Calculations on Nb2Mn4Zn3C3 in C2/c with r2SCAN yield a formation energy of -0.24 eV per atom.
With r2SCAN, we obtain for SrCa6Rh in C2/c a formation energy of -0.15 eV per atom.
With r2SCAN, we obtain for Y3Ru2Sn3 in C2/m a formation energy of -0.57 eV per atom.
Calculations on Li2NiP2 in P4/mbm with r2SCAN yield a formation energy of -0.69 eV per atom.
Calculations on Ti4NbBi4 in I4/m with r2SCAN yield a formation energy of -0.24 eV per atom.
With r2SCAN, we obtain for HfZrSn in P-62m a formation energy of -0.48 eV per atom.
With r2SCAN+rVV10, we obtain for La5Sn2Te2 in Cmce a formation energy of -1.29 eV per atom.
With r2SCAN, we obtain for Rh4Ir3Cu in C2/m a formation energy of -0.01 eV per atom.